Calculated properties

According to HSE06 on r2SCAN geometries, a Zn atom (with a share of the trapped electrons; neighbours O at 1.98, 1.99 and 2.02 Å; nearest metal In at 2.66 Å; 4.3 Å from the defect) at interstitial H (charge -1; as a hydroxyl; nearest metals Ga at 2.5 Å, In at 2.6 Å, In at 2.9 Å, Ga at 2.9 Å and In at 3.0 Å) in amorphous InGaZnO4 of low density (5.24 g/cm³) (remark: such values missed their lab check; a learned potential made the glass; metals trap two of the electrons, and in HSE06 such forms are almost never as stable as charge +1; includes a lasting rearrangement of the glass) has a quadrupole coupling C_Q of ⁶⁷Zn of 11.0 MHz and a field-gradient asymmetry η of 0.70. At the DFT-r2SCAN level, a Zn atom (bonded to 4 O at 1.87 to 2.01 Å) in a-InGaZnO (In:Ga:Zn = 3:1:2) (defect-free quenched configuration #5) (remark: such values missed their lab check; a learned potential made the glass) shows a quadrupole coupling C_Q of ⁶⁷Zn of -14.0 MHz and a field-gradient asymmetry η of 0.38. According to HSE06 on r2SCAN geometries, a Zn atom (bonded to 5 O at 1.99 to 2.38 Å) in amorphous In-Zn oxide (In:Zn = 1:1) (defect-free, quenched sample 3) (remark: such values missed their lab check; a learned potential made the glass) has a quadrupole coupling C_Q of ⁶⁷Zn of -13.9 MHz. At the HSE06 on r2SCAN geometries level, a Zn atom (bonded to 4 O; 4.00 Å from the defect) at an O vacancy holding one H (charge -1; as H on metal; the missing O was bonded to 3 In and 1 Zn; nearest metals In at 1.9 Å, In at 2.2 Å, In at 2.2 Å, In at 2.4 Å and Zn at 2.9 Å) in amorphous In-Ga-Zn oxide (In:Ga:Zn = 4:2:3) (remark: such values missed their lab check; a learned potential made the glass; it may ionize in a larger cell; metals trap two of the electrons, and in HSE06 such forms are almost never as stable as charge +1; the sign means little, as η is near 1) shows a quadrupole coupling C_Q of ⁶⁷Zn of -18.7 MHz. At the LAK on r2SCAN geometries level, a Zn atom (bonded to 5 O at 1.95 to 2.38 Å) in amorphous In-Zn mixed oxide with a molar In-to-Zn ratio of 1:5 (defect-free quenched configuration #1) (remark: such values missed their lab check; a learned potential made the glass) shows a quadrupole coupling C_Q of ⁶⁷Zn of 23.4 MHz. At the HSE06 on r2SCAN geometries level, a Zn atom (bonded to 4 O; 3.99 Å from the defect) at an O vacancy holding one H (charge -1; as H on metal; the missing O was bonded to 1 In, 2 Ga and 1 Zn; nearest metals Ga at 1.7 Å, Ga at 1.7 Å, Zn at 1.9 Å, In at 2.6 Å and Ga at 3.2 Å) in a-InGaZnO (In:Ga:Zn = 1:3:6) (remark: such values missed their lab check; a learned potential made the glass; metals trap two of the electrons, and in HSE06 such forms are almost never as stable as charge +1) shows a quadrupole coupling C_Q of ⁶⁷Zn of -21.7 MHz. At the LAK on r2SCAN geometries level, a Zn atom (bonded to 4 O at 1.85 to 2.05 Å) in a-InGaZnO (In:Ga:Zn = 1:3:2) (defect-free quenched configuration #1) (remark: such values missed their lab check; a learned potential made the glass) shows a quadrupole coupling C_Q of ⁶⁷Zn of -27.7 MHz. According to HSE06 on r2SCAN geometries, a Zn atom (bonded to 5 O at 1.96 to 2.23 Å) in a-InGaZnO (In:Ga:Zn = 2:2:1) (defect-free quenched configuration #2) (remark: such values missed their lab check; a learned potential made the glass) has a quadrupole coupling C_Q of ⁶⁷Zn of 10.8 MHz. At the HSE06 on r2SCAN geometries level, a Zn atom (bonded to 5 O; 3.20 Å from the defect) at interstitial H (charge -1; as H on metal; nearest metals In at 1.8 Å, Zn at 2.2 Å, Zn at 2.5 Å, Zn at 3.2 Å and In at 3.3 Å) in amorphous In-Ga-Zn oxide (In:Ga:Zn = 5:1:6) (remark: such values missed their lab check; a learned potential made the glass; usually not the lowest form at this charge) shows a quadrupole coupling C_Q of ⁶⁷Zn of -22.6 MHz. According to LAK on r2SCAN geometries, a Zn atom (bonded to 3 O and 1 H; to 4 O without the defect; 1.75 Å from the defect) at an O vacancy holding one H (charge +1; as H on metal; the missing O was bonded to 2 Ga and 2 Zn; nearest metals Zn at 1.6 Å, Zn at 1.9 Å, Ga at 3.1 Å, Zn at 3.1 Å and Ga at 3.2 Å) in amorphous Ga-Zn mixed oxide with a molar Ga-to-Zn ratio of 1:1 (remark: such values missed their lab check; a learned potential made the glass; includes a lasting rearrangement of the glass) has a quadrupole coupling C_Q of ⁶⁷Zn of 8.4 MHz. According to HSE06 on r2SCAN geometries, a Zn atom (with a share of the trapped electrons; neighbours O at 2.07, 2.07 and 2.15 Å; nearest metal Ga at 2.39 Å; 3.21 Å from the defect) at an O vacancy holding one H (charge -1; as H on metal; the missing O was bonded to 2 Ga and 2 Zn; nearest metals Ga at 1.8 Å, Zn at 2.6 Å, Zn at 2.8 Å, Zn at 3.3 Å and Zn at 3.4 Å) in amorphous Ga-Zn mixed oxide with a molar Ga-to-Zn ratio of 1:2 (remark: such values missed their lab check; a learned potential made the glass; metals trap two of the electrons, and in HSE06 such forms are almost never as stable as charge +1; includes a lasting rearrangement of the glass) has a quadrupole coupling C_Q of ⁶⁷Zn of -26.0 MHz and a field-gradient asymmetry η of 0.46. At the LAK on r2SCAN geometries level, a Zn atom (bonded to 4 O; 3.68 Å from the defect) at interstitial H (charge -1; as H on metal; nearest metals Zn at 1.7 Å, Zn at 1.7 Å, In at 2.8 Å, Ga at 3.0 Å and Zn at 3.4 Å) in amorphous In-Ga-Zn oxide (In:Ga:Zn = 1:1:4) (remark: such values missed their lab check; a learned potential made the glass; usually not the lowest form at this charge) shows a quadrupole coupling C_Q of ⁶⁷Zn of -16.8 MHz. According to r2SCAN with semicore states, a Zn atom (bonded to 4 O at 1.91 to 2.15 Å) in amorphous In-Zn mixed oxide with a molar In-to-Zn ratio of 2:1 (defect-free quenched configuration #1) (remark: such values missed their lab check; a learned potential made the glass) has a quadrupole coupling C_Q of ⁶⁷Zn of 25.8 MHz. At the LAK on r2SCAN geometries level, a Zn atom (bonded to 4 O; 3.46 Å from the defect) (the lower in coupling of 2 such) at an O vacancy holding one H (charge +1; as H on metal; the missing O was bonded to 2 In and 1 Zn; nearest metals Zn at 1.8 Å, In at 2.1 Å, Zn at 2.7 Å, In at 2.7 Å and Zn at 2.9 Å) in amorphous In-Zn mixed oxide with a molar In-to-Zn ratio of 1:3 (remark: such values missed their lab check; a learned potential made the glass; includes a lasting rearrangement of the glass) shows a quadrupole coupling C_Q of ⁶⁷Zn of -14.1 MHz. At the LAK on r2SCAN geometries level, a Zn atom (bonded to 4 O; 3.70 Å from the defect) at interstitial H (charge +1; as a hydroxyl; nearest metals Zn at 2.4 Å, Zn at 2.4 Å, In at 2.6 Å, Zn at 2.8 Å and Zn at 2.9 Å) in a-InGaZnO (In:Ga:Zn = 3:1:1) (remark: such values missed their lab check; a learned potential made the glass) shows a quadrupole coupling C_Q of ⁶⁷Zn of -16.4 MHz.